Calculated properties

Os on Zr's site in monoclinic ZrO2 (P21/c) (charge -3, spin 1/2, about C1 symmetry, nucleus: Zr with 7 O at 2.05 to 2.36 Å, 3.65 Å from the atom with the most spin) was studied in DD-PBE0 on HSE06 geometries (remark: hardly checked against measurements for such a metal; this charge is never the stable one; the isotropic part is numerically unsure by about 3 MHz; the isotropic part lacks core polarization), where its a_iso(⁹¹Zr) equals -5.36 MHz.